Computed values

Crystal; Functional; Remark; Electron Schottky barrier [eV]; Hole Schottky barrier [eV]
Pm-3n Mo3Ga(110) on P3121 GeO2(10-11); r²SCAN+rVV10 with HSE06 band edges; this method failed a lab check: a barrier's change between two metals on one substrate; 0.648; 4.78
Cmcm ZrSi2(001) on C2/c Ta2O5(100); r²SCAN+rVV10 with HSE06 band edges; this method failed a lab check: a barrier's change between two metals on one substrate; 0.369; 4.32
titanium nitride (100)/cesium peroxide (013) interface, fit 2; r²SCAN+rVV10 with HSE06 band edges; this method failed a lab check: a barrier's change between two metals on one substrate; 2.44; 0.783
nickel arsenide (10-10)/tin dioxide (101) interface; r²SCAN+rVV10 with HSE06 band edges; this method failed a lab check: a barrier's change between two metals on one substrate; -0.0350; 2.89